First-principles data

compound & space group & theory & 400–700 nm absorption cross section per volume of a sphere in water in the small-particle limit [μm²/μm³] & 700–1350 nm absorption cross section per volume of a sphere in water in the small-particle limit [μm²/μm³] \\
\hline
Sc2AgIn & Fm-3m & DFT-r2SCAN & 20 & 7.3 \\
LaNiB$_4$ (lanthanum nickel boride) & I4/mmm & DFT-r2SCAN & 17 & 6.1 \\
BaPt2Al & Pmmn & DFT-r2SCAN & 19 & 5.2 \\
BaSr$_2$GeO & P4/mmm & r2SCAN+rVV10 & 15 & 5.0 \\
Sc$_3$Pd$_2$Ga$_9$ intermetallic & Immm & DFT-r2SCAN & 12 & 3.3 \\
AgInSn$_3$ intermetallic & C2/m & DFT-r2SCAN & 7.1 & 2.2 \\
La$_4$S$_2$Br$_3$ & P-3m1 & r2SCAN+rVV10 & 42 & 9.2 \\
Ca9In4N & I4/m & DFT-r2SCAN & 33 & 8.0 \\